Simulation summary

Task: estimate the PET-OMAD-S (machine-learned potential) result for GaAlS2Se (space group #8) (remark: without LO-TO splitting).
Answer: top optical phonon 483 cm-1